We ran DFT-r2SCAN on scandium iridium silicide (Sc4Ir7Si6) (Im-3m) and found that its ħω_ph at 50% of cumulative ρ(77 K) is 16 meV. When CrSbS4 (C2/m) is calculated with r2SCAN+rVV10, the centroid of the Cr-projected phonon DOS is 236 cm^-1, the centroid of the Sb-projected phonon DOS is 151 cm^-1 and the centroid of the S-projected phonon DOS is 256 cm^-1. We ran r2SCAN+U on MnF2 (Pbcn) and found that its RMS atomic displacement (Mn, a axis, 298 K) is 0.095 Å, its rms displacement u_rms of Mn along [010] at T = 298 K is 0.097 Å, its rms displacement of Mn along c at 298 K is 0.093 Å, its RMS atomic displacement (F, a axis, 298 K) is 0.123 Å, its rms displacement u_rms of F along [010] at T = 298 K is 0.122 Å and its rms displacement of F along c at 298 K is 0.116 Å. We ran r2SCAN and r2SCAN+rVV10 on cadmium zinc telluride (CdZnTe2) (I-42d) (remark: signs depend on the cell's orientation) and found that its electrooptic constant r63 is -4.62 pm/V and its electrooptic constant r41 is -4.56 pm/V. We ran DFT-r2SCAN on Co(IO3)2 (P21) (at 600 K) and found that its phonon frequency below which 50% of the heat is carried for a grain size of 100 nm is 44 cm^-1 and its phonon frequency below which 90% of the heat is carried for a grain size of 100 nm is 120 cm^-1. We ran DFT-r2SCAN on PdSO4 (C2/c) (600 K) and found that its force from third-order IFCs as % of that from second-order IFCs at classical thermal displacements is 20, its percentage contribution of four-phonon processes to the scattering of heat-carrying phonons is 39 and its Wigner coherence term as a percentage of total κL is 14. When Cu2B2Se3S (C2) (600 K) is calculated with DFT-r2SCAN, the wavenumber below which vibrational modes carry 50% of the heat current is 45 cm^-1 and the wavenumber below which vibrational modes carry 90% of the heat current is 94 cm^-1. We ran HSE06 with spin–orbit coupling on conduction electrons in bismuth titanium oxide (Bi2Ti2O7) (C2/m) and found that its peak τ-scaled power factor σS²/τ at 300 K under the constraint abs(S) ≥ 100 μV K⁻¹ is 3.8 ×10¹⁰ W/(m K² s). We ran DFT-r2SCAN on monoclinic double perovskite Ba2NdNbO6 (C2/m) and found that its Fröhlich coupling constant α for electrons is 2.82, its electron polaron binding energy Ep is 191 meV, its effective mass of the electron polaron is 1.6 m₀ and its effective LO phonon energy ħω_LO is 65 meV. When sodium manganese telluride (Na6MnTe4) (P63mc) (300 K) is calculated with r2SCAN+rVV10, the a-axis lattice thermal conductivity is 0.63 W m⁻¹ K⁻¹, the lattice thermal conductivity along the b axis is 0.63 W m⁻¹ K⁻¹ and the c-axis lattice thermal conductivity is 0.64 W m⁻¹ K⁻¹. When WTe2 (R3m) is calculated with r2SCAN with spin–orbit coupling (remark: The undoped crystal's own electrons and holes change the coefficient by 10 μV/K or more up to 10¹⁹ per cm³ at 900 K, and the second set's often at heavier doping and lower temperature too. Those values hang on the gap, and on giving electrons and holes the same relaxation time. r2SCAN usually makes a gap too narrow. HSE06 gives these bands a gap of 0.96 eV), the intrinsic carrier concentration ni at T = 600 K is 6.1e+16 per cm³ and the intrinsic carrier concentration ni at T = 900 K is 1.6e+18 per cm³. When conduction electrons in indium titanium fluoride (InTiF5) (Immm) is calculated with r2SCAN+U with spin–orbit coupling (remark: The electrons are so heavy that they may hop rather than move in bands, which the calculation assumes), the peak thermoelectric power factor per relaxation time at 300 K is 14 ×10¹⁰ W/(m K² s), the peak thermoelectric power factor per relaxation time at 600 K is 23 ×10¹⁰ W/(m K² s) and the peak thermoelectric power factor per relaxation time at 900 K is 28 ×10¹⁰ W/(m K² s). When Na2MgSiO4 (Pna21) is calculated with DFT-r2SCAN, the isochoric specific heat capacity (298 K) is 0.887 J g⁻¹ K⁻¹. We ran DFT-r2SCAN on yttrium nickel germanide (YNi6Ge4) (P-6m2) and found that its maximum phonon energy is 38 meV. We ran DFT-r2SCAN on BiGaO3 (Pcca) (at 600 K) and found that its lattice thermal conductivity is 1.7 W m⁻¹ K⁻¹, its isotopically pure lattice thermal conductivity is 1.7 W m⁻¹ K⁻¹, its lattice thermal conductivity at a grain size of 100 nm is 1.6 W m⁻¹ K⁻¹, its thermal diffusivity α (lattice only) is 0.62 mm²/s, its CV/V is 2.79 MJ/(m³ K) and its anharmonic phonon linewidth as a percentage of phonon frequency (weighted by heat capacity) is 6.3. When KNdGeS4 (P21) is calculated with r2SCAN+rVV10 and r2SCAN, the ν of the strongest IR band is 233 cm^-1, the highest infrared intensity among the vibrational modes is 309 km/mol, the total IR intensity is 1887 km/mol and the frequency of the highest polar LO mode is 444 cm^-1.